DFT results

Within DFT (r2SCAN), the N_{O}-Sb_{Sn} associate in rutile SnO2 (lowest-energy configuration for each charge state) (remark: not checked against measurements) is found to have a trace of the relaxation volume tensor for q = +1, EF at the VBM of 0.0 Å³ and a relaxation volume in charge state +1 with the Fermi level at the conduction band minimum of 8.5 Å³.
The Lu_{Hf}-Ta_{Hf} associate in monoclinic HfO2 (P2_1/c) (lowest-energy configuration for each charge state) was studied in hybrid DFT (HSE06) (remark: not checked against measurements), where its trace of the relaxation volume tensor for q = -1, EF at the VBM equals 3.5 Å³ and its relaxation volume in charge state -1 with the Fermi level at the conduction band minimum equals 3.5 Å³.
Within hybrid DFT (HSE06), the C_{i}-N_{i} associate in 4H-SiC (lowest-energy configuration for each charge state) (remark: not checked against measurements) is found to have a trace of the relaxation volume tensor for q = +1, EF at the VBM of 18.4 Å³, a relaxation volume in charge state +1 with the Fermi level at the conduction band minimum of 18.8 Å³, a strain derivative of the defect formation energy, dE_f/dε, for biaxial tension in the (001) plane, q = +1, EF at the VBM of -735 meV/%, a strain sensitivity of the defect formation energy under [100] uniaxial tensile stress, signed minimum over orientations (q = +1, Fermi level at VBM) of -435 meV/% and a maximum strain derivative of the defect formation energy over orientations, uniaxial tension along [100], charge state +1, Fermi level at the VBM of -4 meV/%.